Computed values

Calculations on the gas-phase oxidative addition Ir(CH2CHCH2)(CO)2 + CH3OH → IrH(CH2CHCH2)(CH3O)(CO)2 with ωB97X-D3(BJ) yield a Hirshfeld partial charge on the Ir atom of the first reactant of 0.00 e, a d(O–H) of the reacting bond in the second reactant of 0.96 angstrom, a Mayer bond index for the O-H bond that reacts in the second reactant of 0.98 and a q(O) (Hirshfeld, second reactant) of -0.26 e.